Simulation summary

- [VF₄(OH)(H₂O)]⁻ anion in water, oct., spin mult. 2: ωB97M-V/SMD//B3LYP-D4 with no outer waters smallest WBI between V and a bonded F atom 0.55, largest V–F Wiberg bond order 0.68, WBI of the V–O(hydroxide) bond 0.93, vanadium–water Wiberg bond order (WBO) 0.20